compound, space group, system, theory, surface energy σ [J/m2]
TbLu3Fe4Si8, Pm, "(101) surface, no spin", r2SCAN, 1.8
HfNiB2, Cmcm, "(131) surface, no spin", r2SCAN, 2.6